We ran DFT (r2SCAN) on CoNiAs4 in P21/c and found that its theoretical bandgap energy is 0.00 eV.

When BaCdTe2 in C2/c, monoclinic is calculated with hybrid DFT (HSE06), the theoretical bandgap energy is 2.33 eV.

When Ti4CN3 in Pm-3m, cubic is calculated with DFT (r2SCAN), the formation energy from the elements is -1.73 eV/atom.

When Sc2FeCu (331) in Fm-3m, cubic is calculated with DFT (r2SCAN), the E_surf is 1.55 J/m².

We ran Eliashberg theory (on r2SCAN's linear response, with PBEsol's spin-orbit correction) on HfNb2Cu in P4/nmm (spin-orbit: if heavy) and found that its intrinsic coherence length ξ_0 (r²SCAN, SOC-corrected where applicable) is 16 nm, its r2SCAN pairing gap variation over the Fermi surface, with spin-orbit correction if any is 47 % and its λ⟨ω²⟩ (r2SCAN, with any SOC correction) is 305 meV².

When Ga2GeO5 in Pnma, orthorhombic is calculated with DFT (r2SCAN), the V/N is 11.9 Å3/atom.

When Rb4Bi3SbF16 (10-1) in P1, triclinic is calculated with DFT (PBEsol), the E_surf is 0.28 J/m².

When V2O3(SeO3)2 in P21/c, monoclinic is calculated with a fit to the RPA's screening (on r2SCAN's bands), the inverse screening radius is 1.30 Å⁻¹.

When K2PrSbS4 in Cm is calculated with hybrid DFT (HSE06) (remark: 4f levels left out), the theoretical bandgap energy is 1.42 eV.

We ran r2SCAN+U on Fe2TiO5 in C2/c and found that its theoretical bandgap energy is 2.49 eV. Experiment gives Fe2TiO5 (Cmcm) a band gap of 2.2 eV (n-type).

When Ta9Fe11Sb10 in P-4m2, tetragonal (double counting: fixed, bands: r2scan, kelvin: 600) is calculated with r2SCAN+DMFT at 600 K with a fixed double counting, the resistivity change with the assumed scattering rate scaled by 0.1 is 1 %, the DMFT-calculated S²/ρ in the PM phase at 600 K is 0.5 μW/(cm K²) and the paramagnetic-state electron thermal conductivity at 600 K from dynamical mean-field theory is 0.6 W/m-K.

We ran DFT (r2SCAN) on CuTa3O8 in P-62m, hexagonal and found that its mass per unit volume is 9.11 g/cm^3, its formation energy ΔE_cp relative to the most competing phases is 85 meV atom⁻¹ and its E_coh is 6.89 eV/atom.

When BaMg2Sb2 in P-3m1 is calculated with DFT (r2SCAN), the net magnetization is 0.00 μB per atom.

When CoNi6Cu in Fm-3m, cubic is calculated with DFT (PBEsol), the phonon contribution to the resistivity at T = 300 K along the best-conducting axis is 2.18 μΩ cm, the average current spin polarisation with electron–phonon scattering alone is 89 %, the absolute value of the average spin polarisation of the phonon-limited current is 89 % and the maximum current spin polarization in any direction (electron–phonon scattering only) is 89 %.

We ran DFT (r2SCAN) on Ca3ZnO (110) in Pm-3m, cubic and found that its E_surf is 0.73 J/m².

We ran r2SCAN+U+rVV10 on NiO2 in Pnma, orthorhombic and found that its V/N is 8.9 Å3/atom.